Calculated properties

Calculations on marcasite-type iron diselenide in Pnnm, No. 58 with DFT (r2SCAN) yield an elastic tensor component C44 of 78.8 GPa, an elastic tensor component C55 of 110 GPa and an elastic tensor component C66 of 117 GPa.
With DFT (r2SCAN), we obtain for tetragonal intermetallic Zr2NiRuBi2 in I-42d, No. 122 a modulus of rigidity (G) of 60.6 GPa, an elastic modulus of 157 GPa, a Poisson ratio (ν) of 0.29, a ρ of 9.96 g/cm3, a hydrostatic bulk modulus of 127 GPa and an elastic anisotropy index Aᵁ of 0.08.